Simulation summary

[transition-state theory on r²SCAN+rVV10] otherwise H-covered InN(0001), reaction NH2* + H* → NH3(g) (recombinative desorption) at two neighbouring top atoms (In-NH2 and In-H), H on three top atoms in four, 1.30 nm² cell (remark: this method missed its lab check on barriers; the surface rearranged as it relaxed): log10 of the rate constant in s⁻¹ at 400 °C = 4.2, log10 of the rate constant in s⁻¹ at 550 °C = 6.0, log10 of the rate constant in s⁻¹ at 700 °C = 7.2
[transition-state theory on rev-vdW-DF2//r²SCAN+rVV10] RuAl(110) surface carrying 4.0 F atoms per nm² on its terrace, etch step *RuF + *F → RuF2(g) (the Ru is an adatom, and takes F from the terrace), 1.00 nm^2 surface supercell (remark: not checked against measurements; its electronic state is in doubt; r2SCAN+rVV10's magnetism here may be an artefact; the products lie above the transition state): log10 of the rate constant for crossing the barrier (in s⁻¹) at 25 °C = -6.4, log10 of the rate constant for crossing the barrier (in s⁻¹) at 250 °C = 2.0, log10 of the rate constant for crossing the barrier (in s⁻¹) at 600 °C = 6.5